Simulation summary

compound	symmetry	functional	result
Mg2InOsO6	#146	r2SCAN	in-plane electron effective mass m*ab 1.9 m0; electron effective mass along [001] 2.8 m0
C16H16N2O2S	#2	r²SCAN+rVV10	me* (6° from a*) 3.6 m0; electron m* at 8° relative to the c axis 9.2 m0; conduction-band effective mass 8° off the ac-plane normal 30 m0
Ba6RhN2Br3	#12	r²SCAN+rVV10	effective mass of electrons at an angle of 5° to [101] 0.85 m0; effective mass of electrons at an angle of 12° to [10−1] 2.7 m0; conduction-band effective mass along b 7.3 m0
Cs3RhBr6	#12	r²SCAN+rVV10	me* (12° from a*) 0.89 m0; conduction-band effective mass along b 1.8 m0; electron m* at 12° relative to the c axis 2.0 m0
FrLiSe	#129	r²SCAN+rVV10	in-plane electron effective mass m*ab 0.25 m0; electron effective mass along [001] 0.24 m0
C6H14CuN2O5	#15	r²SCAN+rVV10	electron effective mass along [100] 12 m0; conduction-band effective mass along b 20 m0
Li3CuZr2S6	#12	r2SCAN	conduction-band effective mass along b 0.50 m0; effective mass of electrons at an angle of 4° to [101] 0.65 m0; effective mass of electrons at an angle of 3° to [10−1] 3.1 m0
SrGa2Te4	I422	r²SCAN+rVV10	in-plane electron effective mass m*ab 0.23 m0; electron effective mass along [001] 0.21 m0
Cs5Cu3I2Cl6	#63	r²SCAN+rVV10	electron effective mass along [001] 0.34 m0; conduction-band effective mass along b 0.46 m0; electron effective mass along [100] 0.46 m0
AgTi2(AsO4)3	#167	r2SCAN	in-plane electron effective mass m*ab 6.0 m0; electron effective mass along [001] 3.5 m0
Rb4Zn2SnGe	Amm2	r2SCAN	conduction-band effective mass along b 0.50 m0; electron effective mass along [100] 0.54 m0; electron effective mass along [001] 0.90 m0
MgMnMo2N4	P2/c	r2SCAN	conduction-band effective mass along b 1.2 m0; me* (9° from a*) 2.7 m0; electron m* at 9° relative to the c axis 3.8 m0
Mn3Cr3W2O16	P1	r²SCAN+U	effective mass of electrons at an angle of 16° to [101] 4.0 m0; conduction-band effective mass 13° off the ac-plane normal 11 m0; conduction-band effective mass at 21° from the a axis 20 m0
KPdPS4	I4/mcm	r²SCAN+rVV10	in-plane electron effective mass m*ab 0.91 m0; electron effective mass along [001] 0.40 m0
NaTl2InI4	P2/m	r²SCAN+rVV10	effective mass of electrons in the [101] direction 0.24 m0; conduction-band effective mass along b 0.27 m0; effective mass of electrons in the [10−1] direction 0.58 m0
CoInGaO4	#74	r²SCAN+U	electron effective mass along [001] 0.26 m0; electron effective mass along [100] 0.26 m0; conduction-band effective mass along b 0.28 m0
NaCO2Br	#12	r2SCAN	conduction-band effective mass at 12° from the normal to the (001) plane 0.45 m0; conduction-band effective mass at 12° from the a axis 0.53 m0; conduction-band effective mass along b 0.59 m0
RbCrSe2	#166	r²SCAN+rVV10	in-plane electron effective mass m*ab 0.40 m0; electron effective mass along [001] 0.79 m0
Nd10S19	P42/n	r2SCAN	in-plane electron effective mass m*ab 0.34 m0; electron effective mass along [001] 0.65 m0
Cu4(NH3)(CN2)2	#186	r2SCAN	in-plane electron effective mass m*ab 1.7 m0; electron effective mass along [001] 0.88 m0
Cs2LaCeS4	P2/m	r²SCAN+rVV10	conduction-band effective mass at 5° from the a axis 0.69 m0; effective mass of electrons in the plane perpendicular to that direction 0.68 m0
Cs2TcOF5	#107	r2SCAN	in-plane electron effective mass m*ab 7.5 m0; electron effective mass along [001] 11 m0
NaCaBr3	#148	r²SCAN+rVV10	in-plane electron effective mass m*ab 0.35 m0; electron effective mass along [001] 0.36 m0
Y4Te2SeS4	C2/m	r²SCAN+rVV10	effective mass of electrons in the [10−1] direction 0.22 m0; conduction-band effective mass along b 2.8 m0; effective mass of electrons in the [101] direction 4.2 m0